formula; system; method; isotropic ¹⁴N hyperfine coupling a [MHz]; axial ¹⁴N hyperfine coupling b (A∥ = a + 2b) [MHz]; quadrupole coupling eQVzz/h of ¹⁴N [MHz]; net spin on the atom (in its Voronoi cell) [electrons]
wurtzite AlN; pair made of an Y-for-Al substitution and the N self-interstitial (Y_Al–N_i), charge +2, spin 1/2, about C1 symmetry, nucleus: N with 1 N at 1.19 Å, 2 Al at 1.96 to 2.00 Å and 1 Y at 2.42 Å, part of the defect, 1.19 Å from the atom with the most spin; DD-PBE0 on HSE06 geometries; 1.46; 17.0; 3.37; 0.280